Computed values

When an In atom (bonded to 5 O; 3.23 Å from the defect) at an O vacancy holding one H (charge +1; as H on metal; the missing O was bonded to 1 In, 1 Ga and 1 Zn; nearest metals Ga at 1.8 Å, In at 2.1 Å, Zn at 2.4 Å, In at 3.2 Å and Zn at 3.3 Å) in amorphous indium gallium zinc oxide with an atomic ratio of In:Ga:Zn = 4:2:3 is calculated with LAK on r²SCAN geometries (remark: such values missed their lab check, which had only other elements; a learned potential made the glass; the sign means little, as η is near 1), the quadrupole coupling C_Q of ¹¹⁵In is -132 MHz.
When the reaction Hf(OtBu)4 → Hf(OtBu)3* + OtBu* (Hf(OtBu)4 = tetrakis(tert-butoxo)hafnium) at a full inhibitor layer of butanethiol (bound by BuSH → C4H9S* + ½ H2; 6.1 per nm²), less one molecule per cell, on pristine Cu(111) (1.48 nm² slab cell, gas phase at 10 Pa) is calculated with transition-state theory on r²SCAN+rVV10 (remark: not checked against measurements; a surface atom is drawn up, over an unknown barrier; from a constrained structure, not a true saddle; the final products' energy is unknown; with estimated vibrations), the log10 of the net rate per site in s⁻¹, ignoring competing reactions (150 °C) is -51.4, the log10 of the net rate per site in s⁻¹, ignoring competing reactions (250 °C) is -42.4 and the log10 of the net rate per site in s⁻¹, ignoring competing reactions (350 °C) is -36.3.
When Al-terminated CsCl-type NiAl(111) under a thin melt-quenched Al2O3 layer (51 atoms/nm² layer, averaged over 2 samples, 128 Å² surface cell) is calculated with r2SCAN meta-GGA (remark: a learned potential made the layer), the mean Al-Al bond length between added atoms and the substrate is 2.75 Å, the mean Al-O bond length between added atoms and the substrate is 1.84 Å and the mean Ni-Al bond length between added atoms and the substrate is 2.49 Å.
When V_C in C [Fd-3m, #227] (spin-polarized, total moment 0 μB at charge state +2 and 1 μB at charge state +1) is calculated with DD-r²SCAN, the mass-weighted displacement ΔQ between the charge states (+2/+1) is 0.32 amu^½ Å and the largest displacement of an atom between the charge states (+2/+1) is 0.03 Å.
When the reaction C2H3O2* + H2 → AcOH + H* at a full inhibitor layer of acetic acid (bound by AcOH + OH* → C2H3O2* + H2O; 6.7 per nm²) on amorphous HfO2 film surface with an areal OH density of 6.7/nm² (1.19 nm² slab cell, gas phase at 10 Pa) is calculated with transition-state theory on r²SCAN+rVV10 (remark: this method missed its lab check on layers' densities and losses; an approximate top, which may be no true saddle; an unconfirmed saddle; one patch of a glass that a learned potential made; with estimated vibrations), the Arrhenius activation energy of the reaction from the adsorbed state (250 °C) is 2.12 eV, the log10 of the prefactor of the reaction from the adsorbed state in s⁻¹ (250 °C) is 11.5, the log10 of the rate constant of the reaction from the adsorbed state in s⁻¹ (250 °C) is -8.9, the log10 of the reverse rate constant in s⁻¹ (250 °C) is 12.0 and the log10 of the reaction probability per collision (250 °C) is -22.3.
When an O atom (bonded to 2 In and 1 Ga; 3.20 Å from the defect) at an O vacancy holding one H (charge -1; as H on metal; the missing O was bonded to 2 In and 1 Ga; nearest metals In at 1.7 Å, In at 1.8 Å, In at 2.1 Å, In at 3.0 Å and In at 3.6 Å) in amorphous In-Ga-Zn oxide (In:Ga:Zn = 4:1:1) is calculated with HSE06 on r²SCAN geometries (remark: such values missed their lab check; a learned potential made the glass; it may ionize in a larger cell; metals trap two of the electrons, and in HSE06 such forms are almost never as stable as charge +1), the quadrupole coupling C_Q of ¹⁷O is 4.80 MHz.
When N_Ge in Ge-I (charge -1, defect conc. 1E20 cm-3, w/o free-carrier scattering) is calculated with r²SCAN + T-matrix and Boltzmann transport (remark: this method missed its lab check on dopants that give free carriers; sensitive to a small gap between the defect's levels), the lattice thermal conductivity at 300 K (with only the defect's mass change) is 52.2 W/(m K) and the lattice thermal conductivity at 300 K (with only the defect's force-constant change) is 41.3 W/(m K).
When Si on In's site next to interstitial H in bixbyite In2O3 [Ia-3] (charge +2, on the In site with 6 O at 2.13 to 2.23 Å, atom: O with 1 H at 0.98 Å, 3 In at 2.16 to 2.23 Å and 1 O at 2.53 Å, 1.0 Å from the defect) is calculated with r2SCAN meta-GGA, the Bader charge of O (ground state) is -1.33 e and the change in the Bader charge of O (from the perfect crystal) is -0.04 e.
We ran r²SCAN+rVV10//rev-vdW-DF2 on CHCHCHC adsorbed on Si-terminated ZrSi2(021) (axes c < a < b) (remark: the same calculation in rev-vdW-DF2 missed its lab check) and found that its formation energy (against CH4(g) and H2(g)) is 4.83 eV.
When an adlayer of CH3C on N/Ti-terminated TiN(100) (1.07 nm² cell) is calculated with r²SCAN+rVV10//rev-vdW-DF2 (remark: not checked against measurements), the mean formation energy per adsorbate (0.9 per nm², against CH4(g) and H2(g)) is 3.13 eV, the mean formation energy per adsorbate (1.9 per nm², against CH4(g) and H2(g)) is 3.13 eV, the mean formation energy per adsorbate (3.7 per nm², against CH4(g) and H2(g)) is 3.12 eV, the mean formation energy per adsorbate (4.7 per nm², against CH4(g) and H2(g)) is 3.15 eV, the mean formation energy per adsorbate (5.6 per nm², against CH4(g) and H2(g)) is 3.16 eV and the mean formation energy per adsorbate (6.5 per nm², against CH4(g) and H2(g)) is 3.19 eV.
We ran HSE06 on r²SCAN+rVV10 geometries on an M-phase (P21/c) Hf0.5Zr0.5O2 (100) film with 6 layers of metal ions and vacuum on both sides (layered Hf/Zr ordering, 2 adsorbed NH3 per face, 27 Å² surface cell) (remark: not checked against measurements; sensitive to the arrangement of H; the k-mesh can miss a band edge) and found that its electron affinity (from the bulk band edge, mean of both faces) is -0.25 eV.
When randomly placed Ni atoms on Si sites in Ni2Si [Pnma] (12.0 per 100 lattice sites, or 36% of the Si sites) is calculated with LDA on PBEsol geometries (remark: a cell changed shape, which a film might not allow), the density of states at the Fermi level is 0.83 states/(eV atom).
When F_C in 3C-SiC [F-43m, #216] (3C polytype, charge +2, spin 1/2, about C3v symmetry, nucleus: Si with 3 C at 1.81 to 1.82 Å, with the most spin, mean of 3 alike) is calculated with PBEsol on HSE06 geometries (remark: probably depends on the cell's size; the isotropic part lacks core polarization), the isotropic ²⁹Si hyperfine coupling a is -19.3 MHz and the axial ²⁹Si hyperfine coupling b (A∥ = a + 2b) is -11.8 MHz.
When the initial uptake of bis(ethylcyclopentadienyl)ruthenium after the inhibitor butanal (100 Pa; a layer with a one-molecule gap in each cell wherever it stays) on clean Ru(0001) vs. amorphous TiO2 with 4.1 OH/nm² (at 10 Pa precursor) is calculated with transition-state theory on optB88-vdW//r²SCAN+rVV10 (no better than guessing on published processes) (remark: r2SCAN+rVV10 missed its lab check on sticking probabilities; first steps on ideal surfaces, not a film's selectivity; one patch of a glass that a learned potential made; this approach missed its lab check on selectivity; uptake on Ru(0001) may be too high; uptake on TiO2 is rough), the log10 of the uptake rate on Ru(0001) over that on TiO2 (250 °C) is 9.4 and the log10 of the uptake rate on Ru(0001) over that on TiO2 (350 °C) is 7.7.
We ran RPBE//rev-vdW-DF2 on the reaction IrH(CO)* → IrH* + CO* on Ir(111) and found that its activation barrier from the adsorbed reactant is 0.51 eV.
When an isolated neutral Ca–Mo atom pair (lowest state found, positive when the dipole vector (− to +) points toward Mo) is calculated with scalar-relativistic r²SCAN, the dipole moment (1.2 Å apart) is 0.66 D, the dipole moment (1.3 Å apart) is 0.04 D, the dipole moment (1.4 Å apart) is -0.67 D, the dipole moment (1.5 Å apart) is -1.36 D, the dipole moment (1.6 Å apart) is -2.00 D and the dipole moment (1.8 Å apart) is -3.09 D.
When the recoil ejection of O from the surface of (100) face of MgO with no adsorbed species (O recoil perpendicular to and away from the surface, outermost site, 5 O–Mg surface bonds, cell area 1.41 nm², 0 K) is calculated with r²SCAN molecular dynamics (remark: not checked against measurements), the threshold recoil energy is 11.1 eV and the ratio of the threshold recoil energy to the frozen-atom removal energy is 1.16.
When a loss peak (mostly the symmetric Si-H stretch of SiH3 bonded to Si) in the infrared difference spectrum (after less before, reacting groups only, field normal to the surface, 20 cm-1 line width) of the step SiH3* → SiH* + H2(g) (at two bonded surface atoms (Si-SiH3 and Si-H)) on Si(110) surface with all other sites capped by H (in-plane cell area of 1.3 nm²) is calculated with r²SCAN+rVV10 (remark: not checked against measurements; this method's intensities are noisy on Si and Ge, and weak ones by twofold or more; the product may have lower forms), the infrared intensity lost (per cell, as that of one line of the same height) is 25 km/mol.
We ran RPBE//rev-vdW-DF2 on the reaction Rh(C2H4)2(acac)* → Rh(C2H4)(acac)* + C2H4* on Rh(211) (acac: acetylacetonate) (remark: DFT didn't follow the whole path) and found that its activation barrier from the adsorbed reactant is 0.38 eV and its energy of the transition state relative to the gas-phase reactant is 0.35 eV.
We ran HSE06 on r²SCAN geometries on InAs:Se (F-43m, [Se] = 1.1×10²¹ cm⁻³, 6.25% of the As sublattice) (regular array of uncharged dopant atoms, r2SCAN+rVV10-optimized cell of the undoped host, spin-orbit effects omitted) (remark: this method missed its lab check) and found that its calculated change in the band gap (undoped host with as many electrons in jellium) is -0.055 eV.
When Si–O bond cleavage in Si(OSiH3)(OH)2-OSiH3 (a cluster model of SiO2) by HF2⁻ in aqueous solution (with 3 extra explicit water molecules and 1 M etchant, via an associative route) is calculated with r²SCAN-D4/SMD//B3LYP-D4 (remark: this method missed its lab check), the Gibbs energy of the reactant complex relative to the separated reactants (25 °C) is 3.2 kJ/mol, the Gibbs energy of the first transition state relative to the separated reactants (Si-F forms and H transfer, 25 °C) is 37.2 kJ/mol, the Gibbs energy of the first intermediate relative to the separated reactants (adduct, 25 °C) is 25.2 kJ/mol, the Gibbs energy of the second intermediate relative to the separated reactants (adduct, 25 °C) is 32.1 kJ/mol, the Gibbs energy of the third transition state relative to the separated reactants (Si-O breaks, 25 °C) is 35.1 kJ/mol and the Gibbs energy of the product complex relative to the separated reactants (25 °C) is 5.6 kJ/mol.
When a stack of amorphous Al2O3 between TiN(001) electrodes with 5.2 more O per nm² is calculated with LAK (remark: one small model of the interface), the number of Bader electrons gained by the electrode per interface area is -5.27 per nm².
When an isolated neutral Br–Mo atom pair (lab energies for Br on stationary Mo, classical scattering off the repulsive wall of the lowest electronic state found) is calculated with scalar-relativistic r²SCAN (remark: not checked against measurements), the nuclear stopping cross section (at 183 eV) is 431 eV Å², the nuclear stopping cross section (at 550 eV) is 808 eV Å², the nuclear stopping cross section (at 1833 eV) is 1430 eV Å² and the nuclear stopping cross section (at 5498 eV) is 2260 eV Å².
When the gas-phase dissociative ionization e⁻ + GeMe(SiH3) → Ge(SiH3) + CH3⁺ + 2 e⁻ is calculated with B2GP-PLYP-D3(BJ)//ωB97X-D3(BJ) (remark: not checked against measurements), the thermochemical threshold energy at 0 K is 12.39 eV.